When Y0.9Hf0.1O1.55 deposited on SiGe3 is calculated with r²SCAN with hybrid band edges (remark: a learned potential made the glass; this method failed its lab check), the electron injection barrier is 2.135 eV and the hole injection barrier is 2.794 eV.